DFT results

rev-vdW-DF2 run on reaction Ni(CH2CHCH2)(Cp)* → Ni(cyclo[CCHCHCHCH])(CH2CHCH2)* + H* on Ni/Si-terminated NiSi(111) precovered with 1.9 (Cp) per nm², 1.54 nm² of surface per periodic cell finished: r(C···H) of the scissile bond in the transition structure = 1.59 angstrom, transition-state imaginary-mode wavenumber with immobile slab atoms, sign dropped = 892 cm⁻¹, q_ads(TS), net Bader charge = -1.49 e, zero-point energy correction to the forward activation energy = -0.23 eV
rev-vdW-DF2 run on the reaction CH3C(O)2CHC(O)O* → CH3C(O)2CC(O)O* + H* on Rh(100) finished: r(C···H) of the scissile bond in the transition structure = 1.56 angstrom, transition-state imaginary-mode wavenumber with immobile slab atoms, sign dropped = 791 cm⁻¹, q_ads(TS), net Bader charge = -1.53 e, zero-point energy correction to the forward activation energy = -0.16 eV
rev-vdW-DF2 run on the reaction CH3CNHCH3* → CH3CNHCH2* + H* on Co/Si-terminated CoSi2(110) finished: r(C···H) of the scissile bond in the transition structure = 1.92 angstrom, transition-state imaginary-mode wavenumber with immobile slab atoms, sign dropped = 98 cm⁻¹, q_ads(TS), net Bader charge = -1.09 e, zero-point energy correction to the forward activation energy = -0.18 eV
rev-vdW-DF2 run on breakup of surface-bound CH3N into an adsorbed CH2N fragment and one hydrogen adatom on the scandium/silicon-terminated (010) face of ScSi (c the shortest axis, b the longest) finished: r(C···H) of the scissile bond in the transition structure = 1.69 angstrom, transition-state imaginary-mode wavenumber with immobile slab atoms, sign dropped = 756 cm⁻¹, q_ads(TS), net Bader charge = -1.31 e, zero-point energy correction to the forward activation energy = -0.20 eV
rev-vdW-DF2 run on conversion of adsorbed Ir(CH2CHCH2) and adsorbed oxygen into adsorbed Ir(CH2CHCH) and adsorbed OH on Ir(100) finished: r(C···H) of the scissile bond in the transition structure = 1.42 angstrom, H–O distance in the transition state, forming bond = 1.19 angstrom, transition-state imaginary-mode wavenumber with immobile slab atoms, sign dropped = 1279 cm⁻¹, q_ads(TS), net Bader charge = -0.69 e, zero-point energy correction to the forward activation energy = -0.17 eV
rev-vdW-DF2 run on reaction Hf(MeCp)2* → Hf(cyclo[C(CH2)CHCHCHCH])(MeCp)* + H* on Si-terminated HfSi(210) (axes b < c < a) (remark: the barrier may be too low, as DFT didn't follow the whole path) finished: r(C···H) of the scissile bond in the transition structure = 1.43 angstrom, transition-state imaginary-mode wavenumber with immobile slab atoms, sign dropped = 967 cm⁻¹, q_ads(TS), net Bader charge = 0.22 e, zero-point energy correction to the forward activation energy = -0.08 eV
rev-vdW-DF2 run on CH3CH2OH* → CH2CH2OH* + H* step on an Ru(0001) slab with 1.9 chd per nm² already adsorbed, 1.59 nm² cell, chd: 1,3-cyclohexadiene finished: r(C···H) of the scissile bond in the transition structure = 1.52 angstrom, transition-state imaginary-mode wavenumber with immobile slab atoms, sign dropped = 979 cm⁻¹, q_ads(TS), net Bader charge = -0.19 e, zero-point energy correction to the forward activation energy = -0.15 eV